First-principles data

crystal	functional	result
Bi<sub>2</sub>O<sub>2</sub>Se(101)/BaAgP(0001) heterojunction	r²SCAN+rVV10 with HSE06 band edges	barrier height for holes going from Bi<sub>2</sub>O<sub>2</sub>Se to BaAgP -1.74 eV; barrier height for electrons going from BaAgP to Bi<sub>2</sub>O<sub>2</sub>Se -1.53 eV
InP(110)/HgCdO<sub>2</sub>(11-1) heterojunction	r²SCAN+rVV10 with HSE06 band edges	barrier height for holes going from InP to HgCdO<sub>2</sub> 1.35 eV; barrier height for electrons going from HgCdO<sub>2</sub> to InP 0.879 eV